Computed values

A neutral C-on-Si antisite (next to 1 Ge and 3 Si) in GeSi4C (Imm2) (30-atom cell) was studied in GGA-PBEsol, where its density of electronic states g(E) within roughly 0.4 eV on either side of the Fermi level equals 0.047 states/eV per atom.

Within HSEsol+SOC, Cd5ZnBa5 (Amm2, No. 38) is found to have a density of electronic states g(E) within roughly 0.4 eV on either side of the Fermi level of 0.775 states/eV per atom.

Within GGA-PBEsol, AgCoRuNb (Pmmm, No. 47) is found to have a density of electronic states g(E) within roughly 0.4 eV on either side of the Fermi level of 0.709 states/eV per atom, a Hill shear modulus of 107.8 GPa, a polycrystalline Young's modulus (Hill) of 279.1 GPa, a max. atomic spin moment m_s of 0.788 Bohr magnetons and a ν (Hill average) of 0.295.

Within GGA-PBEsol, platinum-site zinc (ZnPt) in Pd2Pt6B (Fm-3m, No. 225) (1 of 24 replaced) is found to have a density of electronic states g(E) within roughly 0.4 eV on either side of the Fermi level of 1.120 states/eV per atom.

Within GGA-PBEsol, LaYBi (P4/nmm) is found to have a density of electronic states g(E) within roughly 0.4 eV on either side of the Fermi level of 1.107 states/eV per atom.

Within r2SCAN+SOC, lithium-site zinc (ZnLi) in CuLi2As (P-3m1, No. 164) (1 of 36 replaced) is found to have a density of electronic states g(E) within roughly 0.4 eV on either side of the Fermi level of 0.071 states/eV per atom.

Within OFR2, TcSi (P213) is found to have a density of electronic states g(E) within roughly 0.4 eV on either side of the Fermi level of 0.692 states/eV per atom.

Within r²SCAN, TiZrHf2Si8 (C222, No. 21) is found to have a density of electronic states g(E) within roughly 0.4 eV on either side of the Fermi level of 0.317 states/eV per atom.

Within r²SCAN, bismuth-site tin (SnBi) (9-fold site) in Bi3Ba7O2 (I4/mmm, No. 139) (1 of 6 replaced) is found to have a density of electronic states g(E) within roughly 0.4 eV on either side of the Fermi level of 0.349 states/eV per atom.

Ta5Cu4Ge4 (P-1) was studied in r2SCAN+SOC, where its density of electronic states g(E) within roughly 0.4 eV on either side of the Fermi level equals 0.273 states/eV per atom.

Within BLYP, TiZrCSe (P-6m2, No. 187) is found to have a density of electronic states g(E) within roughly 0.4 eV on either side of the Fermi level of 0.312 states/eV per atom.

Gold-site mercury (HgAu) in Bi6AuPd3Sb2 (R-3, No. 148) (1 of 4 replaced) was studied in HSE03, where its density of electronic states g(E) within roughly 0.4 eV on either side of the Fermi level equals 0.403 states/eV per atom.